Computed values

formula; case; functional; remark; thermochemical threshold energy at 0 K [eV]
gas-phase dissociative ionization e⁻ + Cu(acac)(PH3) → Cu(acac) + PH3⁺ + 2 e⁻; acac: acetylacetonato; PBE0-D3(BJ)//ωB97X-D3(BJ); not checked against measurements; 11.15
the gas-phase dissociative ionization e⁻ + ClF4 → ClF3⁺ + F + 2 e⁻; -; PBE0-D3(BJ)//ωB97X-D3(BJ); not checked against measurements; 12.97